Computed values

We ran PBEsol on rescaled r²SCAN geometries (VASP) on Y on Ga's site at the antiphase boundary on (110) in GaP in F4̄3m (after shear displacement parallel to the boundary plane, starting from the ideal structure, defect charge q = 0) (remark: not checked against measurements; the reference site may not be converged) and found that its segregation energy at the site closest to the fault plane (negative = bound) is 0.468 eV and its segregation energy at the lowest-energy site near the fault (negative = bound) is -0.269 eV.

When Y on Cu's site at the extrinsic stacking fault on (111) in Cu in Fm3̄m is calculated with RPBE on r²SCAN geometries (remark: not checked against measurements), the segregation energy at the site closest to the fault plane (negative = bound) is -0.063 eV.

We ran PBEsol on r²SCAN geometries on Ru on Au's site at the coherent twin boundary on (111) in Au in Fm3̄m (remark: not checked against measurements; this method finds another magnetic state) and found that its segregation energy at the site closest to the fault plane (negative = bound) is 0.088 eV and its segregation energy at the lowest-energy site near the fault (negative = bound) is 0.064 eV.

When As on Ru's site at the top of the slip by 1/3[1-100] on (0001) in Ru in P63/mmc is calculated with PBEsol on r²SCAN geometries (remark: not checked against measurements; the reference site may not be converged), the segregation energy at the site closest to the fault plane (negative = bound) is -0.708 eV.

We ran PBEsol on r²SCAN geometries on Sb on N's site at the I1 stacking fault on (0001) in AlN in P6₃mc (net charge 0 e) (remark: not checked against measurements) and found that its segregation energy at the site closest to the fault plane (negative = bound) is -0.309 eV.

We ran PBEsol on r²SCAN geometries on La on W's site at the top of the slip by 1/2[1-11] on (110) in W in Im3̄m (remark: not checked against measurements) and found that its segregation energy at the site closest to the fault plane (negative = bound) is -1.429 eV.

When Co on Sc's site at the coherent twin boundary on (111) in ScAl₃ in Pm3̄m is calculated with RPBE on r²SCAN geometries (remark: not checked against measurements; the reference site may not be converged; the guest's magnetic state differs between sites; a lower structure may be missing; this method finds another magnetic state), the segregation energy at the site closest to the fault plane (negative = bound) is -0.055 eV and the segregation energy at the lowest-energy site near the fault (negative = bound) is -0.208 eV.

When Ga on Si's site at the I3 (T2) stacking fault on (0001) in Si in P6₃/mmc (net charge -1 e) is calculated with r²SCAN (VASP) (remark: not checked against measurements), the segregation energy at the site closest to the fault plane (negative = bound) is 0.007 eV.